Simulation summary

Fe2CoAuN (P4/mmm)
functional: r²SCAN+SOC
orbital moments (spins along c, Fe): 0.073 μB
orbital moments (spins along c, Au): 0.056 μB
orbital moments (spins along a, Fe): 0.056 μB

TaYb3O6 (No. 12)
functional: DFT-r2SCAN
field gradient Vzz (Ta): -6.49 ×10²¹ V/m²
field gradient's asymmetry (Ta): 0.14
quadrupole coupling size (Ta): 497 MHz
highest NQR line (Ta): 106 MHz